## CoCl2(10-14), reaction Co* + THF(g) → Co(THF)* at a top Co atom (originally bonded to 5 Cl), cell area 1.49 nm²
rev-vdW-DF2//r2SCAN+rVV10 results
remark: not checked against measurements
ΔE of ligand uptake: -0.88 eV

## cubic rocksalt (B1) GaN doped with silicon on 18.8% of the cation sites, charge-balanced by vacancies on 6.25% of the cation sites, stress-free, Ga36Si9N48 SQS supercell, one configuration
r2SCAN+rVV10 results
effective coordination of Ga atoms: 5.5
average bond distance of Ga to its bonded neighbors: 2.070 Å
effective coordination of Si atoms: 5.4
average bond distance of Si to its bonded neighbors: 1.906 Å
effective coordination of N atoms: 5.0
average bond distance of N to its bonded neighbors: 2.026 Å